Computed values

Q: What does GGA-PBE give for the Se_Br defect in a sheet of Ge2PBr (1 in 8) (remark: doubtful)?
A: The work function is 5.50 eV.

Task: estimate the revPBE result for the (100) surface of TaNbAsP (Imm2) (8.4 Å film).
Answer: work function 4.61 eV